First-principles data

| Crystal | Case | Functional | Volume per atom [A^3/atom] |
|---|---|---|---|
| CuPt-ordered As2GaIn | uniaxial [0001] strain of +0.5% | DFT (PBEsol) | 26 |